Ga2Al2B3As7 in I-4m2; r2SCAN+D3(BJ); computed widest gap near the Fermi level 0.922 eV; computed gap between filled and empty levels 0.922 eV